## cadmium-doped wurtzite ZnO (50% of cation sites), single-domain, fully relaxed Zn24Cd24O48 supercell, one special quasi-random structure
r2SCAN+rVV10 results
remark: not checked against measurements; the gap is narrow, which makes responses unsure
elastic constant C11: 164 GPa
elastic constant C12: 118 GPa
elastic constant C13: 106 GPa
elastic constant C33: 146 GPa
elastic constant C44: 24 GPa